Calculations on Ca2CmTaO6 in #7 with r²SCAN shifted to the HSE06 gap yield a refractive index at long wavelengths of 1.99, an electronic permittivity of 3.97, a refractive index at 589 nm of 2.03, a birefringence at long wavelengths of 0.038, a birefringence at 589 nm of 0.041 and a Abbe number of 41.
Calculations on In1 Tl4 Y5 in #123 with DFT-r2SCAN yield a mean Bader charge (Y) of 1.46 e, a mean Bader charge (Tl) of -1.46 e and a mean Bader charge (In) of -1.43 e.
Calculations on F11 La1 Mo2 in #72 with r²SCAN+U shifted to the HSE06 gap yield a refractive index at long wavelengths of 1.62, an electronic permittivity of 2.64, a refractive index at 589 nm of 1.65, a birefringence at long wavelengths of 0.015, a birefringence at 589 nm of 0.018 and a Abbe number of 35.
Calculations on C4H7O2N in #4 with r²SCAN+rVV10 yield a hole mass (at 8° from c) of 3.5 m_e, a hole mass (at 8° from the normal to the bc plane) of 8.4 m_e and a hole mass (along b) of 17 m_e.
With DFT-r2SCAN, we obtain for Sr2CaPd4In3 in P-4m2 a colour CIELAB (L*) of 81, a colour CIELAB (a*) of 1, a colour CIELAB (b*) of 17 and a colour CIELAB (C*) of 17.
With DFT-r2SCAN, we obtain for LaCo4Ge6 in I-42m an electrons per atom (filled shells, Ge 4s) of 1.4, a band centre from the Fermi level (filled shells, Ge 4s) of -9.09 eV, an electrons per atom (filled shells, Ge 4p) of 2.7 and a band centre from the Fermi level (filled shells, Ge 4p) of -3.85 eV.
With DFT-r2SCAN, we obtain for KNa2MgH5 in Immm a field gradient Vzz (K) of 1.55 ×10²¹ V/m², a field gradient's asymmetry (K) of 0.20, a quadrupole coupling size (K) of 2.26 MHz, a highest NQR line (K) of 1.14 MHz, a field gradient Vzz (Na) of 0.54 ×10²¹ V/m² and a field gradient's asymmetry (Na) of 0.50.
With DFT-r2SCAN, we obtain for the Mössbauer signal from 99Ru nuclei in Ca2 Cr1 O6 Ru1 in #12 an isomer shift against Ru metal (Ru) of 0.01 mm/s, a quadrupole coupling (Ru) of -0.03 mm/s, a field gradient Vzz (Ru) of -0.36 ×10²¹ V/m² and a field gradient's asymmetry (Ru) of 0.94.
With DFT-r2SCAN, we obtain for Al1 Fe5 in #65 an electrons per atom (filled shells, Fe 3d) of 6.8, a band centre from the Fermi level (filled shells, Fe 3d) of -2.55 eV, an electrons per atom (filled shells, Al 3p) of 2.7 and a band centre from the Fermi level (filled shells, Al 3p) of -3.88 eV.
With r²SCAN+rVV10, we obtain for P1 S4 Sr1 Tl1 in #62 a bulk over shear modulus of 2.38, a longitudinal sound speed of 3.23 km/s, a transverse sound speed of 1.68 km/s, a mean sound speed of 1.88 km/s, a Debye temperature of 190 K and a minimum lattice thermal conductivity of 0.42 W/(m K).
Calculations on Ge2 Hf1 Mn2 in #139 with DFT-r2SCAN yield a mean Bader basin volume (Hf) of 15.0 Å³, a mean Bader basin volume (Mn) of 12.4 Å³ and a mean Bader basin volume (Ge) of 18.7 Å³.
Calculations on Ca1 Ga3 La1 O1 S6 in #4 with DFT-r2SCAN yield an electrons per atom (filled shells, Ga 4p) of 1.4, a band centre from the valence band top (filled shells, Ga 4p) of -4.67 eV, an electrons per atom (filled shells, O 2p) of 4.9, a band centre from the valence band top (filled shells, O 2p) of -3.22 eV, an electrons per atom (filled shells, S 3p) of 4.7 and a band centre from the valence band top (filled shells, S 3p) of -1.72 eV.
With DFT-r2SCAN, we obtain for Au2 Ca1 In3 in #26 a width of hyperbolic range of 0.00 eV and a mean interband ε2 from 800 to 2500 nm of 67.
Calculations on Al2 Pd3 Zn3 in #189 with DFT-r2SCAN yield a states at the Fermi level per eV per atom of its element (Pd 4d) of 0.17, a states at the Fermi level per eV per atom of its element (Zn 3d) of 0.005 and a states at the Fermi level per eV per atom of its element (Al 3p) of 0.35.
With DFT-r2SCAN, we obtain for B1 Na1 O3 Ra1 in #12 a hole mass (at 6° from [10−1]) of 4.7 m_e, a hole mass (along b) of 9.2 m_e and a hole mass (at 24° from the normal to the ab plane) of 23 m_e.
With DFT-r2SCAN, we obtain for the 193Ir Mössbauer spectrum of LaIrPt in Imma an isomer shift against Ir metal (Ir) of 0.65 mm/s.
With r²SCAN + SOC, we obtain for Cu1 In1 La2 Se5 in #62 a r2SCAN gap with the coupling of 0.77 eV.
With DFT-r2SCAN, we obtain for H9 Mn1 Ra1 in #194 an energy of formation of -0.2 eV per atom.
Calculations on delafossite AgRhO2 in #166 with DFT-r2SCAN yield an electron mass (in the ab plane) of 0.51 m_e and an electron mass (along c) of 0.44 m_e.
With r²SCAN+U, we obtain for Na2LiTiCl6 in P1 an energy above hull of 13 meV/atom and a density of 2.31 g/cm³.
With DFT-r2SCAN, we obtain for Bi1 In1 Pd2 in #57 an interband ε2 (3 eV) of 9.2 and an interband ε2 (5 eV) of 5.6.
With r²SCAN+rVV10, we obtain for Cl5 F1 Sn1 Tl2 in #107 a mean electron mass of 0.52 electron masses.
Calculations on tetragonal potassium trifluoromanganate in #140 with r²SCAN+U shifted to the HSE06 gap yield an onset of direct absorption at 1 per μm of 6.31 eV, a calculated onset above band gap of 1.10 eV, an onset of direct absorption at 10 per μm of 6.86 eV, a direct absorption at 589 nm of 0.00 per μm and an efficiency of an ideal solar cell 0.5 μm thick by direct absorption of 0.0 %.
With DFT-r2SCAN, we obtain for Ca3 Ga2 In1 Mg3 in #189 a permittivity at 633 nm (ε1) of -10 and a permittivity at 633 nm (ε2) of 21.
With DFT-r2SCAN, we obtain for B6 Ta2 Yb1 in #191 an absorption of a small sphere in water (400 to 700 nm) of 13 μm²/μm³ and an absorption of a small sphere in water (700 to 1350 nm) of 4.9 μm²/μm³.
Calculations on Fe5Ti3O12 in P1 with r²SCAN+U yield an energy of formation of -2.3 eV per atom.
Calculations on P5 Yb1 in #4 with DFT-r2SCAN yield a magnetisation of 0.001 T and a spin polarisation at Fermi level of 30 %.
With DFT-r2SCAN, we obtain for Co8 Mg3 Mn1 in #160 a log moment slope with log volume of 0.48 and a hydrostatic bulk modulus of 137 GPa.
With r²SCAN + SOC, we obtain for F8 Sc2 Sr1 in #12 a valence spin splitting of 0.00 meV, a valence spin splitting coefficient α of 0.00 eV Å, a conduction spin splitting of 0.00 meV and a conduction spin splitting coefficient α of 0.00 eV Å.
Calculations on In3ThCl7 in Cm with r²SCAN+rVV10 yield a volume of 31 Å³ per atom.
Calculations on Pt4 Sb1 in #74 with DFT-r2SCAN yield a plasma frequency of 3.41 eV, a rms Fermi velocity of 3.93 ×10⁵ m/s, a resistivity times mean free path of 18.2 ×10⁻¹⁶ Ω m², a lowest plasma frequency of 2.87 eV, a highest plasma frequency of 3.79 eV and a resistivity times mean free path along best axis of 15.1 ×10⁻¹⁶ Ω m².
With DFT-r2SCAN, we obtain for Al2 Ga1 Ge2 Ir1 Sc3 in #38 an elastic constant (C44) of 69.9 GPa, an elastic constant (C55) of 98.2 GPa and an elastic constant (C66) of 99.2 GPa.